Calculated properties

1. Ta2MoN3 [P-6m2], (11-20) surface, 5.8 Å film: PBEsol computed band gap 0.00 eV
2. Ag2ZnCl4 (silver zinc chloride) [I-4]: r²SCAN energy of formation -0.94 eV per atom